1. Zn₄Hg₃Se₇ [P6₃]: HSE06 theoretical energy band gap 1.19 eV